{"formula": "Si dangling bond (backed by two O and one Si) with added F near the interface of SiO2 on Si(111)", "case": "a-SiO2 side of interface 1, d = 1.4 Å", "xc": "r2SCAN", "remark": "one site in one model; the site was built around H, so may be tight; a lower structure may be missing; not checked against measurements", "binding energy (positive if bound) relative to interstitial F 7.5 Å into the Si (Fermi level at the VBM of Si) [eV]": 3.37, "binding energy (positive if bound) relative to interstitial F 7.5 Å into the Si (Fermi level at mid-gap of Si) [eV]": 4.07, "binding energy (positive if bound) relative to interstitial F 7.5 Å into the Si (Fermi level at the CBM of Si) [eV]": 4.09}